Computed values

Calculations on chalcopyrite CuGaSe₂ (I4̄2d, tetragonal) (+1% uniaxial strain along [001], other dimensions held) with DFT-PBEsol yield an average nearest-neighbor distance of 2.402 Å, a minimum first-shell distance around Ga of 2.442 Å and a maximum first-shell bond length around gallium of 2.442 Å. Calculations on CoFe₃Pt₂ (P3m1, trigonal) with PET-OMat-S (machine-learned potential) (remark: without LO-TO splitting) yield a maximum zone-center phonon frequency (no LO-TO splitting) of 251 cm^-1.